Calculated properties

G0W0@HSE06 with spin-orbit coupling run on AcAs (Fm-3m), start: HSE06 finished: margin of the class by G0W0 = 0.66 eV, inversion energy by G0W0 (negative if inverted) = 0.66 eV
G0W0@HSE06 with spin-orbit coupling run on Se5Zr (#63), start: HSE06 finished: margin of the class by G0W0 = 0.21 eV
G0W0@HSE06 with spin-orbit coupling run on pyrite-type RuTe2, start: HSE06 finished: margin of the class by G0W0 = 0.58 eV, inversion energy by G0W0 (negative if inverted) = 0.58 eV
G0W0@HSE06 with spin-orbit coupling run on OsSc2Zn (#225) finished: margin of the class by G0W0 = 4.92 eV